Computed values

formula & space group & functional & density of states effective mass for electrons [m₀] & effective density of states in the conduction band at 300 K [per cm³] & energy separation to the next conduction band [eV] & hole eff. mass [m₀] & density of states effective mass of holes [m₀] & effective density of states at the valence band edge at 300 K [per cm³] \\
\hline
Rb2SrMgBr6 & P2_1/c & r2SCAN+rVV10 & 0.33 & 4.8e+18 & 0.63 & 6.4 & 10 & 8e+20 \\